{"compound": "Ru in place of one Ta atom 3.3 Å below the Si-terminated TaSi2(10-12) surface", "method": "rev-vdW-DF2", "height h of Ru above the top atoms of the bare surface [angstrom]": -3.45, "Δr(Ru) relative to the lattice site [angstrom]": 0.17, "minimum Ru–Si interatomic distance [angstrom]": 2.49, "Bader effective charge of Ru [e]": -0.66, "largest host-lattice atomic displacement u_max [angstrom]": 0.27}
{"compound": "ruthenium replacing one host atom in the outermost plane of the iridium (111) surface", "method": "rev-vdW-DF2", "height h of Ru above the top atoms of the bare surface [angstrom]": -0.03, "Δr(Ru) relative to the lattice site [angstrom]": 0.03, "minimum Ru–Ir interatomic distance [angstrom]": 2.65, "Bader effective charge of Ru [e]": 0.28, "largest host-lattice atomic displacement u_max [angstrom]": 0.02}
{"compound": "Ru substituting for one Ni atom 5.2 Å beneath the (100) surface of ferromagnetic Ni", "method": "rev-vdW-DF2", "height h of Ru above the top atoms of the bare surface [angstrom]": -5.17, "Δr(Ru) relative to the lattice site [angstrom]": 0.03, "minimum Ru–Ni interatomic distance [angstrom]": 2.48, "Bader effective charge of Ru [e]": -0.03, "change in the slab's magnetic moment [μB]": -0.1, "largest host-lattice atomic displacement u_max [angstrom]": 0.07}
{"compound": "one Ru atom replacing one Si atom 1.5 Å under the Si-terminated (111) face of CoSi2", "method": "rev-vdW-DF2", "height h of Ru above the top atoms of the bare surface [angstrom]": -1.38, "Δr(Ru) relative to the lattice site [angstrom]": 0.08, "minimum Ru–Co interatomic distance [angstrom]": 2.32, "minimum Ru–Si interatomic distance [angstrom]": 2.58, "Bader effective charge of Ru [e]": -0.18, "largest host-lattice atomic displacement u_max [angstrom]": 0.05}